trigonal YOF, substitutional sulfur on the oxygen site (SO); r²SCAN; S–O nearest-neighbour bond length for charge +6: 1.52 Å; distance of the S atom from the lattice site, charge +6: 1.12 Å; S–O nearest-neighbour bond length for charge +4: 1.60 Å; distance of the S atom from the lattice site, charge +4: 0.64 Å; S–O nearest-neighbour bond length for charge +2: 1.69 Å; distance of the S atom from the lattice site, charge +2: 0.21 Å
argutite (GeO₂), substitutional sulfur on the oxygen site (SO); DD-RSH-CAM; S–O nearest-neighbour bond length for charge +2: 1.63 Å; distance of the S atom from the lattice site, charge +2: 0.56 Å; S–Ge nearest-neighbour bond length for charge +1: 2.17 Å; distance of the S atom from the lattice site, charge +1: 0.10 Å; S–Ge nearest-neighbour bond length for charge 0: 2.12 Å; distance of the S atom from the lattice site, charge 0: 0.28 Å
beta-Ga2O3 [C2/m], S on O's site, on the 4i site with 3 Ga neighbours at a mean 1.91 Å; DD-RSH-CAM; S–O nearest-neighbour bond length for charge +6: 1.52 Å; distance of the S atom from the lattice site, charge +6: 1.74 Å; S–O nearest-neighbour bond length for charge +2: 1.66 Å; distance of the S atom from the lattice site, charge +2: 0.75 Å; S–Ga nearest-neighbour bond length for charge 0: 2.19 Å; distance of the S atom from the lattice site, charge 0: 0.48 Å